1T-tin disulfide, nanosheet, layer count 3
functional: PBEsol+D3(BJ)
electron effective mass: 0.38 mₑ

PbZnO2 (#99), nanosheet, 1L
functional: DFT (r2SCAN)
electron effective mass: 0.45 mₑ

SnO2 (P6422)
functional: DFT (PBE)
electron effective mass: 0.36 mₑ
measured: SnO2 (P42/mnm): electron mass 0.3 m_e (density-of-states)

2H-WSSe (P63mc), sheet, 1 layer
functional: PBE+D3(BJ)
remark: doubtful
electron effective mass: 0.64 mₑ

PtS2 (platinum disulfide) (#164), nanosheet, 1L
functional: DFT (PBEsol)
electron effective mass: 0.40 mₑ

In3GaSe3S (#8)
functional: PBE+D4
electron effective mass: 0.10 mₑ

Li2CdGeO4 (#20)
functional: DFT-LDA
electron effective mass: 0.40 mₑ

TaVNb2O10 (#1)
functional: DFT (PBE)
electron effective mass: 1.51 mₑ